[RPBE] WMoN2 (P-6m2): volume per atom = 10.4 Å³ per atom
[PBEsol] W4Ti (R-3m): volume per atom = 15.6 Å³ per atom